PBEsol (partly with r²SCAN force constants) + T-matrix and Boltzmann transport predicts that substitutional platinum on the gallium site (Pt_Ga) in hexagonal gallium nitride (neutral charge state, spin moment 3 μ_B, defect density 1×10²⁰ cm⁻³, within the RTA at 300 K) (remark: the same calculation in r2SCAN missed its lab check; leaves out scattering by the defect's spin or reorientation) has a frequency up to which the spectral thermal conductivity integrates to 50% of κ_lat of 3.6 THz and a phonon mean free path Λ corresponding to a normalized cumulative thermal conductivity of 50% of 130 nm.

r2SCAN meta-GGA predicts that the hcp Ru(0001) / 7.1 N atoms per nm² / fcc Rh(111) junction (bottom-up layer order, up to 0.3% applied strain, close-packed rows parallel) (remark: this method missed its lab check; an idealized interface; it has moments that may be an artifact) has a work of separation W_sep at the weakest plane of 2.87 J m-2.

scalar-relativistic PBE0 gives the Se + Nb system (two neutral atoms in free space) (head-on approach along the lowest potential curve found, at the stated c.m. energy) (remark: not checked against measurements) a turning-point distance for a collision energy of 1 eV of 1.768 angstrom, a turning-point distance for a collision energy of 3 eV of 1.713 angstrom, a turning-point distance for a collision energy of 10 eV of 1.584 angstrom, a turning-point distance for a collision energy of 30 eV of 1.391 angstrom, a turning-point distance for a collision energy of 100 eV of 1.123 angstrom and a turning-point distance for a collision energy of 300 eV of 0.867 angstrom.

r²SCAN+rVV10 gives an α-In2Se3-type monolayer of Ga2S3 (at -1% biaxial strain, uniform polarization reversal at fixed lattice, starting with the fourfold metal below and sixfold above, s is the path length over all atoms) (remark: not checked against measurements) an electrostatic potential difference at s = 0.34 Å (top vacuum minus bottom vacuum) of -1.57 V, an electrostatic potential difference at s = 0.68 Å (top vacuum minus bottom vacuum) of -1.39 V, an electrostatic potential difference at s = 1.02 Å (top vacuum minus bottom vacuum) of -1.10 V, an electrostatic potential difference at s = 1.35 Å (top vacuum minus bottom vacuum) of -0.72 V, an electrostatic potential difference at s = 1.67 Å (top vacuum minus bottom vacuum) of -0.33 V and an electrostatic potential difference at s = 1.96 Å (top vacuum minus bottom vacuum) of 0.01 V.

LDA + Kubo-Greenwood on PBEsol geometries predicts that randomly placed Si atoms on W sites in tungsten (space group Im-3m) (concentration of 3.0 per 100 host sites, no thermal vibrations, isotropic average) (remark: not checked against measurements; spin-orbit coupling, which is left out, would probably raise it) has a ρ_res of 21.7 μΩ·cm and a residual resistivity per unit defect concentration of 7.2 μΩ cm per % of sites.

PBE0-D3(BJ)/SMD//B3LYP-D4 predicts that the oxidation of the In–Sb bond in the InSb cluster model InCl2(H2O)-SbH2 by H2O2 in aqueous solution (microsolvated by 3 additional H2O, c(etchant) = 1 mol/L, oxidation in multiple steps) (remark: this method missed its lab check; includes the metal's uptake of water; the metal may hold too few waters) has a free energy of the pre-reaction complex with respect to the isolated reactants at 25 °C of 5.2 kJ mol⁻¹, a Gibbs energy of the first transition state relative to the separated reactants (Sb-O forms, O-O breaks and 3 H transfers, 25 °C) of 92.4 kJ/mol, a Gibbs energy of the first intermediate relative to the separated reactants (with the bond whole and no new group other than water on the metal after the oxidant has split, 25 °C) of -205.4 kJ/mol, a free energy of the second transition state (2 hydrogen transfers) with respect to the isolated reactants at 25 °C of -206.5 kJ mol⁻¹, a Gibbs energy of the second intermediate relative to the separated reactants (with the bond whole and no new group other than water on the metal after the oxidant has split, 25 °C) of -238.6 kJ/mol and a ΔG of the product complex vs. separated reactants (25 °C) of -264.7 kJ mol⁻¹.

ωB97M-V//ωB97X-D3(BJ) predicts that the gas-phase abstraction TaBr5 + H → TaBr4 + HBr (remark: this method missed its lab check on activation energies; strong spin-orbit coupling is left out) has an activation enthalpy at 298 K relative to the separated reactants on the doublet surface of 12.7 kJ mol⁻¹.

PBEsol ΔSCF on r²SCAN+rVV10 geometries gives an N atom (bonded to 2 C and Si) of intact adsorbed SiMe3(NMe2) on Ir(111), with a quarter layer of O in fcc hollows (2×2) (coverage 0.98 per nm²) (remark: its lab check passed, but had no case like this; at best metastable, as a reacted form is lower) a N 1s core-level binding energy relative to E_F (calibrated against one experimental peak) of 398.24 eV.

r²SCAN on r²SCAN+rVV10 geometries predicts that a C atom (bonded to O and Co; one of 2 alike) of intact adsorbed CoCp(CO)2 on bare Si(100) in the p(2×2) buckled-dimer reconstruction (coverage = 0.85/nm2) (remark: partly dissociated, with a bond stretched by over 18%) has an atoms-in-molecules (AIM) charge on C in the ground state of 1.00 e.

ωB97M-V//ωB97X-D3(BJ) predicts that gas-phase NH3⁺ formation via e⁻ + Mo(CO)4(NH3) → Mo(CO)4 + NH3⁺ + 2e⁻ (remark: not checked against measurements) has a thermochemical threshold at 0 K of 11.34 eV.

r²SCAN+rVV10 predicts that m-phase HfO2 with P21/c symmetry (coherent with the (111) plane of the polar phase at -1% biaxial strain, in its own most stable orientation) (remark: the monoclinic phase is strongly distorted) has a V/N_cation of 34.54 Å³ and an in-plane film stress, averaged over the two in-plane directions (tensile > 0) of -0.3 GPa.

r2SCAN meta-GGA gives an H atom (neighbours Ga at 1.60 Å (which has 3 O), In at 1.97 Å (5 O); nearest O at 2.50 and 2.60 Å) at an O vacancy holding one H (charge +1; as H on metal; the missing O was bonded to 1 In and 2 Ga; nearest metals Ga at 1.8 Å, In at 2.0 Å, Ga at 2.7 Å, Ga at 3.0 Å and In at 3.2 Å) in amorphous indium gallium oxide with an atomic In:Ga ratio of 1:1 (remark: such values missed their lab check, which had only other elements; a learned potential made the glass) a ²H C_Q of 0.077 MHz and an electric field gradient asymmetry parameter of 0.27.

r2SCAN meta-GGA predicts that In-doped 3C-SiC (F-43m, 4.5×10²⁰ cm⁻³, 0.926% of C sites substituted) (non-SOC calculation, ordered array of neutral impurities, host at its undoped r2SCAN lattice constants) (remark: not checked against measurements) has a shift upon doping of the lowest component of the split minority-spin CBM of -0.062 eV, a minority-spin spectral weight of the lowest CBM sublevel of 32 %, a doping-induced conduction-band-edge shift ΔE_c for the second-lowest split component (minority spin) of 0.048 eV and a share of the conduction-band-edge spectral weight in its second-lowest split component (minority spin) of 66 %.

r²SCAN on r²SCAN+rVV10 geometries predicts that one N2 molecule in amorphous carbon hydrogenated to 36 at.% H (model composition C96H54) (lowest-energy site in one cell, centered 2.33 Å from the nearest atom of the pristine glass, shortest contact N–H 2.41 Å) (remark: not checked against measurements; the glass is a bond-switching model; for the intact gas, which may also react with the glass) has an E(host + dissolved gas) − E(host) − E(free gas) of 0.16 eV.

r²SCAN+rVV10 gives the reaction Si3H8(g) + H* → SiH3* + Si2H6(g) (exchange with a surface group; the molecule's Si atom gives one of its own H atoms to the leaving group, and takes the surface's) at a surface Si atom on H-terminated Si0.75Ge0.25(001)-(2×1), pseudomorphically strained to Si (−1.0%) (2.36 nm² surface cell) (remark: one random arrangement of the alloy) a zero-point vibrational energy (ZPVE) correction to the barrier height, measured from the adsorbed state of -0.08 eV, a ZPE correction to the apparent activation barrier, measured from the separated reactants of -0.05 eV, a ΔZPE_ads before reaction of 0.04 eV and a zero-point vibrational contribution to the energy of reaction, from isolated reactants to isolated products of 0.00 eV.

r²SCAN+rVV10 gives polar orthorhombic (Pca21) HfO2 with La on 3.12% of the cation sites and Nb on 3.12% of the cation sites (stress-free, one quasi-random Hf30LaNbO64 cell, lowest unconstrained path found for polarization reversal in 32 formula units) (remark: not checked against measurements) a ferroelectric switching barrier of 58.4 meV per formula unit.

transition-state theory with Eckart tunneling on PBE0-D3(BJ)//ωB97X-D3(BJ) predicts that the gas-phase reaction MoOF4 + HCl → MoOClF3 + HF (remark: the same calculation in ωB97M-V missed its lab check on rates; part of the path wasn't followed, so the barrier may be higher) has a log10 k at 100 °C (high-pressure limit, k in cm³ molecule⁻¹ s⁻¹) of -19.6, a log10 k at 200 °C (high-pressure limit, k in cm³ molecule⁻¹ s⁻¹) of -18.2, a log10 k at 300 °C (high-pressure limit, k in cm³ molecule⁻¹ s⁻¹) of -17.2 and a log10 k at 400 °C (high-pressure limit, k in cm³ molecule⁻¹ s⁻¹) of -16.6.

r2SCAN meta-GGA gives O interstitial at the asymmetric 86° (8 -9 1 5)/(4 -3 -1 -15) grain boundary in hcp Ru (number 105 of 143 candidate sites, most stable first, ranked by a machine-learned force field, solute areal density 0.97 nm⁻²) a min. O-Ru interatomic distance, d_min of 1.91 angstrom, a Bader charge on the oxygen solute of -0.97 e and a V_Vor of solute O of 10.7 Å³.

r²SCAN ΔSCF on r²SCAN+rVV10 geometries gives a C atom (bonded to 3 H and C) of intact adsorbed EtOH on InGaZnO4 (amorphous, bare surface) (coverage = 0.86/nm2) (remark: not checked against measurements; one small patch, and a learned potential made the glass) a core-level C 1s binding-energy shift (relative to C bonded to 3 H and C in gaseous EtOH) of 0.11 eV, an initial-state part of the C 1s shift (relative to C bonded to 3 H and C in gaseous EtOH) of 1.32 eV and a final-state (screening) part of the C 1s shift (relative to C bonded to 3 H and C in gaseous EtOH) of -1.21 eV.

ωB97M-V//ωB97X-D3(BJ) predicts that electron-attachment-induced PH3 loss from gas-phase YCl3(PH3) giving YCl3⁻ (remark: not checked against measurements) has a thermochemical threshold at 0 K of -0.64 eV.

r²SCAN+rVV10 gives polar orthorhombic (Pca21) ZrO2 with La on 12.5% of the cation sites and Nb on 12.5% of the cation sites (fully relaxed, single Zr24La4Nb4O64 SQS) (remark: not checked against measurements; the polar phase is strongly distorted) an a of 5.363 angstrom, a b lattice parameter of 5.127 angstrom and a lattice constant c of 5.174 angstrom.

ωB97M-V//ωB97X-D3(BJ) gives the gas-phase dissociation MoCl5(SMe2)⁺ → MoCl5 + Me2S⁺ (remark: not checked against measurements; far from the other functionals; a ground state's spin is unsure) a D(0 K) of 0.58 eV.

PBEsol ΔSCF on HSE06+D3(BJ) geometries gives a Si atom (bonded to 4 O at 1.61 to 1.64 Å; 1.9 Å into the amorphous SiO2 from the interface) in a stack of single-layer MoS2 with an amorphous SiO2 overlayer (remark: atoms' shifts narrowly missed their lab check; one small model of the interface; the frozen core made Si's shifts 12% too large in test molecules) a Si 2p core-level shift with respect to the mean binding energy in the a-SiO2 interior of -0.35 eV, an initial-state contribution to the Si 2p core-level shift relative to the mean line inside the amorphous SiO2 of -0.12 eV and a Si 2p binding-energy shift due to final-state effects (reference: average line inside the amorphous SiO2 film) of -0.23 eV.

r²SCAN on r²SCAN+rVV10 geometries predicts that an O atom (bonded to Mo, and to Zr of the surface) of intact adsorbed MoO2Cl2 on bare, unpassivated (-111) surface of the monoclinic polymorph of ZrO2 (coverage = 0.75/nm2) (remark: at best metastable, as a reacted form is lower) has an atoms-in-molecules (AIM) charge on O in the ground state of -0.99 e, an atoms-in-molecules (AIM) charge on O with the core vacancy present and its charge counted of -0.66 e and a core-hole-induced increase in the adsorbate's Bader electron count (overestimates CT) of 0.35.

harmonic transition-state theory on optB88-vdW//rev-vdW-DF2 predicts that Al(CH3)3Cl* → Al(CH3)3* + Cl* on Al/Co-terminated CoAl(110) (remark: the same calculation in rev-vdW-DF2 missed its lab check on barriers; the barrier may be too low, as DFT didn't follow the whole path) has a log10 k_f(200 °C) in s⁻¹ of 11.7, a log10 k_f(300 °C) in s⁻¹ of 11.9, a log10 k_f(400 °C) in s⁻¹ of 12.1 and a 300 °C reverse rate constant per site at unit coverages, log10(k/s⁻¹) of 9.4.

ωB97M-V/SMD//B3LYP-D4 with 12 explicit outer waters gives the formation of the [NbO(O2)(OH)2(H2O)2]⁻ anion by H⁺ release from aqueous [NbO(O2)(OH)(H2O)3] (ligand, in any protonation state: peroxide) (remark: this method missed its lab check; the method's mean absolute error on like measurements is 1.6 log units) a pK_a at 25 °C of 5.6 and a standard Gibbs free energy of reaction at 25 °C of 32.1 kJ mol⁻¹.

binary-encounter-Bethe (BEB) theory on Hartree-Fock orbitals with an ωB97M-V threshold gives gaseous Ir(hfac)(C2H4) (name: (ethylene)(hexafluoroacetylacetonato)iridium) (remark: not checked against measurements; Hartree-Fock's electronic state may differ from DFT's) a 50 eV total electron ionisation (EI) cross-section of 22.2 Å², a 70 eV total electron ionisation (EI) cross-section of 25.1 Å², a 100 eV total electron ionisation (EI) cross-section of 26.0 Å², a 200 eV total electron ionisation (EI) cross-section of 22.6 Å², a 500 eV total electron ionisation (EI) cross-section of 14.3 Å² and a 1000 eV total electron ionisation (EI) cross-section of 8.99 Å².

r²SCAN+rVV10 predicts that atomic Cl adsorbed on α-cristobalite SiO2(101) with 4.9 NH2 per nm² (adsorbate loading of 0.61 per nm²) (remark: not checked against measurements; the surface is metastable, as it has a lower form) has an adsorption energy (negative if bound) of -0.95 eV and a ΔE_ads relative to ½ Cl2(g) of 0.36 eV.

HSE06 on r²SCAN geometries gives an In atom (bonded to 5 O and 1 H; to 6 O without the defect; 1.81 Å from the defect) at interstitial H (charge -1; as H on metal; nearest metals Zn at 1.7 Å, In at 1.8 Å, In at 2.4 Å, In at 3.1 Å and Zn at 3.6 Å) in amorphous oxide with a metal composition of In:Ga:Zn = 2:1:2 (remark: such values missed their lab check, which had only other elements; a learned potential made the glass; usually not the lowest form at this charge) a C_Q(¹¹⁵In) of 177 MHz.

DD-RSH-CAM predicts that substitutional sulfur on the oxygen site (S_O) in ordered Hf0.5Zr0.5O2 (space group P2_1) (chemically ordered alloy, host site 2a with 2 Zr/1 Hf/1 O coordination, d_avg = 2.21 Å) (remark: a charge may not be stable) has a PL FWHM (300 K, hole capture, initial charge -1) of 0.56 eV.

HSE06 hybrid DFT predicts that oxygen vacancy in amorphous In–Ga–O (In:Ga = 3:1) (site-averaged) (remark: a learned potential made the glass; not checked against measurements) has a lowest single-hop vacancy migration barrier, charge +2 of 0.48 eV.

ωB97M-V/SMD//B3LYP-D4 gives the first transition state in the aqueous cleavage of the Ge-N bond of Ge(OH)3-NH2 (a cluster model of the oxidised surface of a nitride of Ge) by F⁻ (3 further explicit waters, etchant at 1 mol/L, associative path; at this point: Ge-F forms) a WBI(Ge–N_leaving) of 0.80, an IAO atomic charge at the Ge centre of 1.71 e, a partial charge on the leaving nitrogen from intrinsic atomic orbital analysis of -0.95 e and a Wiberg index for the partially formed Ge-F bond of 0.13.